## montroydite (mercury monoxide) (Pnma), arsenic-for-mercury substitution, substitution level 1/16
hybrid DFT (HSE06) results
remark: doubtful: it includes the strain energy of another functional's geometry
substitution energy E_sub: 0.1 eV

## Zr8Si (I4/mmm)
rMS-RPBEl results
remark: doubtful: it includes the strain energy of another functional's geometry
E_form: -0.1 eV/atom

## Ti4Ga5Sn (P4/m), germanium-for-gallium substitution (next to 5 Ga, 1 Sn and 6 Ti), substitution level 1/15
r2SCAN+SOC results
near-Fermi-level density of states (DOS, window half-width ≈ 0.4 eV): 0.484 states/eV per atom

## YScAgCu (P4mm)
DFT-PBEsol results
near-Fermi-level density of states (DOS, window half-width ≈ 0.4 eV): 0.847 states/eV per atom

## SnSb2Te4 (R-3m), Ti substituting for Sb, 1 in 8
rVV10 results
substitution energy E_sub: -0.8 eV

## Pd3NiSi4 (Pm)
DFT (r2SCAN) results
mean atomic volume: 14 Å³/atom

## Rb5KMo2Se8 (P-42m)
DFT-PBEsol results
largest single-site spin moment (m_max): 0.645 μ_B

## L12 VCo3, hafnium-for-vanadium substitution, 25% Hf-doped
DFT (r2SCAN) results
a: 3.525 Å
average bond length at the dopant site (12 nearest neighbors): 2.560 Å
ΔV_atom/V_atom: 4.274 %

## TiBr2Cl (Ama2)
rVV10 results
magnetization M: 0.0 μB/atom

## Cr2Mn (P-3m1)
r2SCAN+rVV10 results
near-Fermi-level density of states (DOS, window half-width ≈ 0.2 eV): 1.202 states/eV per atom
average electron speed at the Fermi level: 3.459 10⁵ m/s

## Ir3Rh (100) (I4/mmm), 3.8 Å slab
DFT-PBEsol results
surface energy γ: 3.2 J m-2

## As2OS2 (P1), neutral As vacancy (site 4 of 4), 30-atom cell, from the pure elements
rVV10 results
ΔE_f: 1.7 eV

## ScInN2 (P4mm), neutral missing indium atom (site 2 of 3), 48-site supercell
DFT (r2SCAN) results
calculated occupied-unoccupied gap: 0.000 eV

## Sc2RuCo (P4/mmm), (110) surface, 11.1 Å film
HISS results
calculated energy band gap: 0.0 eV

## SrCa3Sn4O12 (Pm)
DD-r2SCANH results
calculated largest gap near E_F: 5.173 eV
calculated occupied-unoccupied gap: 5.173 eV

## 2H-YCuO2 (11-20) (P63/mmc), 5.3 Å slab
DFT (r2SCAN) results
calculated energy band gap: 2.0 eV
experiment: bulk YCuO2 (phase not stated): optical gap = 3.5 eV